Within DFT (r2SCAN), La2AlO3N (I4mm) is found to have a ρ_calc of 6.71 g/cc, an energy relative to competing phases of 48 meV per atom and a cohesive energy (E_coh) of 6.59 eV per atom. Within DFT (r2SCAN), MnNi4Sn (F-43m) is found to have a ρ_calc of 8.90 g/cc, a cohesive energy (E_coh) of 4.29 eV per atom and a density of states at the Fermi level of 0.91 per eV per atom. CsFeO2 (I-42d) was studied in PBE+U, where its ρ_calc equals 4.81 g/cc. Within DFT (r2SCAN), Sc2IrIn (Fm-3m) is found to have a ρ_calc of 8.64 g/cc, an energy relative to competing phases of 110 meV per atom, a cohesive energy (E_coh) of 5.12 eV per atom and a density of states at the Fermi level of 0.48 per eV per atom. Within r2SCAN+rVV10, wurtzite-stannite copper zinc germanium sulfide is found to have a ρ_calc of 4.46 g/cc, an energy relative to competing phases of 6 meV per atom and a cohesive energy (E_coh) of 3.85 eV per atom. Measurements on it find a density of 4.34 g/cm³ (orthorhombic). Within DFT (r2SCAN), CrB-type ThIr is found to have a ρ_calc of 15.02 g/cc, a cohesive energy (E_coh) of 7.62 eV per atom and a density of states at the Fermi level of 0.586 per eV per atom. Within DFT (r2SCAN), LaAuS2 (P2_1/c) is found to have a ρ_calc of 7.17 g/cc, an energy relative to competing phases of 7 meV per atom and a cohesive energy (E_coh) of 4.92 eV per atom. Bi3IrS3 (R3) was studied in vdW-DF3-opt2, where its ρ_calc equals 8.87 g/cc and its energy relative to competing phases equals 110 meV per atom. cobalt trifluoride (Pnma) was studied in r2SCAN+U, where its ρ_calc equals 3.91 g/cc. In experiments on CoF3 (phase not stated), the density is 3.88 g/cm³ (hexagonal crystals). PaRuSbAs (P4/nmm) was studied in DFT-PBE, where its ρ_calc equals 10.54 g/cc, its energy relative to competing phases equals 8 meV per atom, its cohesive energy (E_coh) equals 5.51 eV per atom and its density of states at the Fermi level equals 0.60 per eV per atom. Within r2SCAN+rVV10, rubidium metavanadate (Pbcm) is found to have a ρ_calc of 3.68 g/cc, an energy relative to competing phases of -20 meV per atom and a cohesive energy (E_coh) of 5.44 eV per atom. Within DFT (r2SCAN), LaOsIrSi (Cmcm) is found to have a ρ_calc of 11.84 g/cc, an energy relative to competing phases of 77 meV per atom, a cohesive energy (E_coh) of 6.71 eV per atom and a density of states at the Fermi level of 0.47 per eV per atom.